| crystal | symmetry | theory | result |
|---|---|---|---|
| NbNiZn | Pmma | r²SCAN | imaginary part of the dielectric constant due to interband transitions at 3 eV 20; imaginary part of the dielectric constant due to interband transitions at 5 eV 11 |
| Ti2Ga2Al | Cmc21 | r²SCAN | imaginary part of the dielectric constant due to interband transitions at 0.5 eV 68; imaginary part of the dielectric constant due to interband transitions at 0.75 eV 47; imaginary part of the dielectric constant due to interband transitions at 1 eV 36; imaginary part of the dielectric constant due to interband transitions at 1.25 eV 32; imaginary part of the dielectric constant due to interband transitions at 1.5 eV 27; imaginary part of the dielectric constant due to interband transitions at 2 eV 19 |
| ScRhSn₂ | Cmcm | r²SCAN | imaginary part of the dielectric constant due to interband transitions at 0.5 eV 34; imaginary part of the dielectric constant due to interband transitions at 0.75 eV 33; imaginary part of the dielectric constant due to interband transitions at 1 eV 23; imaginary part of the dielectric constant due to interband transitions at 1.25 eV 26; imaginary part of the dielectric constant due to interband transitions at 1.5 eV 24; imaginary part of the dielectric constant due to interband transitions at 2 eV 18 |
| Cu₂SnSiAs₄ | I4̄ | r²SCAN | imaginary part of the dielectric constant due to interband transitions at 0.5 eV 26; imaginary part of the dielectric constant due to interband transitions at 0.75 eV 30; imaginary part of the dielectric constant due to interband transitions at 1 eV 20; imaginary part of the dielectric constant due to interband transitions at 1.25 eV 12; imaginary part of the dielectric constant due to interband transitions at 1.5 eV 7.7; imaginary part of the dielectric constant due to interband transitions at 2 eV 6.5 |
| Ho6Cu16Al7 | Fm-3m | r²SCAN | imaginary part of the dielectric constant due to interband transitions at 0.5 eV 118; imaginary part of the dielectric constant due to interband transitions at 0.75 eV 77; imaginary part of the dielectric constant due to interband transitions at 1 eV 54; imaginary part of the dielectric constant due to interband transitions at 1.25 eV 38; imaginary part of the dielectric constant due to interband transitions at 1.5 eV 25; imaginary part of the dielectric constant due to interband transitions at 2 eV 14 |
| NbAl | Cmmm | r²SCAN | imaginary part of the dielectric constant due to interband transitions at 3 eV 17; imaginary part of the dielectric constant due to interband transitions at 5 eV 8.1 |
| Zr₆As₂S | C2/m | r²SCAN | imaginary part of the dielectric constant due to interband transitions at 3 eV 12; imaginary part of the dielectric constant due to interband transitions at 5 eV 9.6 |
| Y₂ZrIn | P4/mmm | r²SCAN | imaginary part of the dielectric constant due to interband transitions at 3 eV 16; imaginary part of the dielectric constant due to interband transitions at 5 eV 6.3 |